{"formula": "ZnSn2CaO4", "sg": "I4mm, tetragonal", "xc": "PBE+D3", "enthalpy of formation [eV/atom]": -1.5}
{"formula": "NbRu", "sg": "P4/mmm", "xc": "PET-MAD-S 1.6 (machine-learned potential)", "remark": "doubtful: it relaxed to a cell whose proportions differ from the given one's by over 8%", "enthalpy of formation [eV/atom]": -0.2}
{"formula": "As2FeAlO6", "sg": "C2/m, monoclinic", "xc": "PBEsol", "enthalpy of formation [eV/atom]": -1.4}
{"formula": "TiHfC", "sg": "R3m, rhombohedral", "xc": "SCAN", "remark": "doubtful: it includes the strain energy of another functional's geometry", "enthalpy of formation [eV/atom]": -0.7}
{"formula": "MoWTe4", "sg": "P21/m, monoclinic", "xc": "PBEsol", "remark": "doubtful: it includes the strain energy of another functional's geometry", "enthalpy of formation [eV/atom]": -0.1}
{"formula": "AuKF4", "sg": "I4/mcm, tetragonal", "xc": "SevenNet-l3i5 (machine-learned potential)", "enthalpy of formation [eV/atom]": -1.8}
{"formula": "AlCu6Ge", "sg": "Pmm2, orthorhombic", "xc": "SCAN", "remark": "doubtful: it includes the strain energy of another functional's geometry", "enthalpy of formation [eV/atom]": -0.1}
{"formula": "TaSe2", "sg": "P63/mmc", "xc": "PET-MAD-S 1.6 (machine-learned potential)", "remark": "doubtful: it includes the strain energy of another functional's geometry", "enthalpy of formation [eV/atom]": -0.9}